Computed values

formula  space group  theory  result
Mg3Ag2Ga3  Cmcm  DFT-r2SCAN  smallest gallium–gallium separation d_min 2.50 Å; shortest Ag–Ga bond length 2.57 Å; shortest Mg–Ga bond length 2.81 Å
Mg2In3TiS8  R-3m  DFT-r2SCAN  magnitude of CQ(In) 37.7 MHz; highest zero-field quadrupole resonance frequency of the In nuclei 6.28 MHz; Vzz at the Ti nucleus -7.37 ×10²¹ V/m²; asymmetry parameter of the electric field gradient at Ti 0.00; magnitude of CQ(Ti) 44.0 MHz; highest zero-field quadrupole resonance frequency of the Ti nuclei 9.43 MHz
CaCu6Sn2  P4/mmm  DFT-r2SCAN  ε1 at 633 nm -8.4; ε2 at 633 nm 15
Zr3RuO  Cmcm  DFT-r2SCAN  N(EF) 0.49 per eV per atom